r2SCAN with semicore states run on amorphous InGaZnO4 of low density (5.53 g/cm³), O atom (bonded to 3 In and 1 Zn at 2.09 to 2.16 Å), defect-free, quenched sample 3 (remark: such values missed their lab check; a learned potential made the glass) finished: quadrupole coupling C_Q of ¹⁷O = -2.87 MHz
r2SCAN meta-GGA run on alpha-quartz GeO2 (space group P3121), N on O's site next to a vacancy of O, in the lowest form on its migration path (remark: a rival form or path lies close; depends on the cell's size; not checked against measurements) finished: relaxation volume (charge -1, Fermi level at the valence band top) = -9.7 Å³, relaxation volume (charge -1, Fermi level at the conduction band bottom) = -16.3 Å³
RPBE on rescaled r2SCAN geometries run on copper dialuminide (space group #140), suspended (100)-oriented film, 0.8 nm in thickness,, 8-layer slab, Al-terminated on both sides, outermost Al–Al interlayer spacing 1.09 Å before relaxation, transport along [001] at 300 K (remark: not checked against measurements) finished: ballistic conductance per width = 8.36 G₀/nm, ballistic conductance per cross-sectional area = 0.794 ×10¹⁵ S/m², ratio to the bulk's ballistic conductance per area = 0.703, ratio to the bulk's conductivity (at the same constant relaxation time) = 0.743
ωB97M-V//ωB97X-D3(BJ) run on gas-phase ligand exchange Rh(Me-amd)(CO)2 + BH3 → RhH(CO)2 + BH2N(C(CH3)(NCH3))(CH3), Me-amd: N,N'-dimethylacetamidinate finished: Eckart tunneling factor at the highest transition state (100 °C) = 1, Eckart tunneling factor at the highest transition state (200 °C) = 1, Eckart tunneling factor at the highest transition state (300 °C) = 1, Eckart tunneling factor at the highest transition state (400 °C) = 1
transition-state theory on rev-vdW-DF2//r2SCAN+rVV10 run on otherwise bare Si(001)-(2×1), reaction C(CH3)3* → H* + CH2C(CH3)2(g) (β-hydride elimination; the group's β H atom goes to a surface Si atom that is two bonds from its site) at the two atoms of one dimer (Si-C(CH3)3 and Si-H), 2.36 nm² simulation cell (remark: not checked against measurements; a state with two lone dangling bonds may have a lower, spin-polarized form) finished: log10 of the rate constant of crossing the barrier in s⁻¹ (400 °C) = 0.8, log10 of the rate constant of crossing the barrier in s⁻¹ (600 °C) = 3.7, log10 of the rate constant of crossing the barrier in s⁻¹ (800 °C) = 5.6, log10 of the rate constant of crossing the barrier in s⁻¹ (1000 °C) = 6.8
DFT (PBEsol) run on wurtzite ZnO with Be on 25% of the cation sites, (0001) film at -3% biaxial strain, one quasi-random Zn36Be12O48 cell, single domain (remark: not checked against measurements; functionals disagree widely) finished: piezoelectric constant e33 = 0.24 C/m²
r2SCAN with half a core hole run on amorphous In2O3, O atom (of a hydroxyl; neighbours In at 2.10 Å (which has 4 O), In at 2.13 Å (5 O); H at 0.983 Å; 0.98 Å from the defect) at interstitial H (charge +1; as a hydroxyl; nearest metals In at 2.7 Å, In at 2.8 Å, In at 3.1 Å, In at 3.2 Å and In at 3.2 Å), 1 eV broadening, energy scale calibrated to ZnO's measured peak (remark: such values missed their lab check; a learned potential made the glass; includes a lasting rearrangement of the glass) finished: onset of the O K-edge absorption (where the cross-section reaches 0.25 Mb) = 532.90 eV, centroid of the O K-edge absorption (over 528 to 548 eV) = 539.81 eV, peak energy of the O K-edge absorption (1st of 2 peaks) = 534.2 eV, peak energy of the O K-edge absorption (2nd of 2 peaks) = 539.0 eV
r2SCAN meta-GGA run on Re at the [1-10] Σ11 (113) symmetric tilt grain boundary in bcc Mo, solute on the most highly compressed Mo site, 0.99 nm² of boundary per solute atom (remark: this method missed its lab check) finished: segregation energy from a substitutional site in bulk Mo (negative if bound) = -0.47 eV
rev-vdW-DF2 run on CHCHCH adsorbate on IrSi(011) with Si termination, indexed with axes b < a < c finished: net Bader charge on the adsorbate = -1.41 e, work function change on adsorption (one adsorbate per 1.57 nm²) = -0.17 eV, highest harmonic wavenumber of the adsorbate = 3072 cm-1
r2SCAN+rVV10 run on Li single atom + V_Se(top) in free-standing 1H-WSe2 monolayer (remark: this method missed its lab check) finished: binding energy (at its deepest site, against the free atom, positive if bound) = 2.35 eV, energy relative to bulk Li (at its deepest site) = -0.72 eV, energy relative to an adatom on the pristine sheet (at its deepest site) = -1.15 eV
RPBE ΔSCF on r2SCAN+rVV10 geometries run on pristine NiSi(010) in the Pnma setting with b as the smallest lattice parameter, C atom (bonded to 3 H and Zn, and to Ni of the surface) of intact adsorbed ZnMe2, areal coverage of 0.89 per square nanometer (remark: not checked against measurements; the thin slab distorts; the surface is metastable, as it has a lower form; at best metastable, as a reacted form is lower) finished: core-level C 1s binding-energy shift (relative to C bonded to 3 H and Zn in gaseous ZnMe2, after adding the adsorbate-free surface's work function) = -1.76 eV
PBEsol on HSE06 geometries run on amorphous HfO2 on amorphous Al2O3, interstitial H (charge -1; 0.1 Å into the amorphous HfO2 from the interface; nearest its centre are H at 0.0 Å, Hf at 1.9 Å and Hf at 1.9 Å) in a stack (remark: atoms' shifts narrowly missed their lab check; one small model of the interface; includes a wider rearrangement of the stack) finished: initial-state O 1s binding-energy shift caused by the defect (one atom 2.4 Å from the defect's centre, the highest in value of 4 sorts there) = -0.02 eV, initial-state O 1s binding-energy shift caused by the defect (one atom 2.6 Å from the defect's centre) = -0.19 eV, initial-state Al 2p binding-energy shift caused by the defect (one atom 2.7 Å from the defect's centre) = -0.24 eV, initial-state O 1s binding-energy shift caused by the defect (one atom 2.9 Å from the defect's centre) = -0.17 eV, initial-state O 1s binding-energy shift caused by the defect (one atom 3.1 Å from the defect's centre) = -0.11 eV, initial-state Al 2p binding-energy shift caused by the defect (one atom 3.2 Å from the defect's centre, the lower in value of 2 sorts there) = -0.16 eV
rev-vdW-DF2//r2SCAN+rVV10 run on (-111) crystal plane of beta-phase ZrF4, as a surface, reaction Zr* + 4 F* + 2 CH3OH(g) → Zr vacancy + ZrF2(OCH3)2(g) + 2 HF(g) at a top Zr atom (originally bonded to 6 F), in-plane supercell area: 1.80 nm2 (remark: r2SCAN+rVV10 missed its lab check on which materials etch) finished: overall reaction energy per atom removed = 2.79 eV
HSE06 on r2SCAN+rVV10 geometries run on monoclinic HfO2, space group P21/c, with Sn substituted on 25% of the cation sublattice, stress-free, Hf24Sn8O64 SQS supercell, one configuration (remark: not checked against measurements) finished: energy relative to the polar Pca21 phase = -63.9 meV per formula unit
LAK with a full core hole on r2SCAN geometries run on amorphous In-Ga-Zn oxide (In:Ga:Zn = 5:1:6), O atom (of a hydroxyl; neighbours In at 2.15 Å (which has 5 O), In at 2.20 Å (6 O), Zn at 2.27 Å (5 O); H at 0.973 Å; 0.97 Å from the defect) at interstitial H (charge +1; as a hydroxyl; nearest metals Zn at 2.3 Å, In at 2.4 Å, In at 2.5 Å, Zn at 2.6 Å and In at 3.0 Å), 1 eV broadening, energy scale calibrated to ZnO's measured peak (remark: not checked against measurements; a learned potential made the glass) finished: peak cross-section of the O K-edge absorption (1st of 2 peaks) = 1.54 Mb, peak cross-section of the O K-edge absorption (2nd of 2 peaks) = 0.92 Mb
r2SCAN meta-GGA run on Al substituting for Cu at the coincidence interface of Al-terminated θ-CuAl2(001) with O-terminated α-quartz SiO2(0001), Cu-site antisite (2.3 Å from the interface plane, one per 1.08 nm²), 3:5 commensurate cells, misorientation 15°, SiO2 strains 3.5% and -0.4% (remark: not checked against measurements; an idealized interface, with no sites tried inside the SiO2; the partner has distorted) finished: segregation energy from a substitutional site in bulk CuAl2 (negative if bound) = 0.23 eV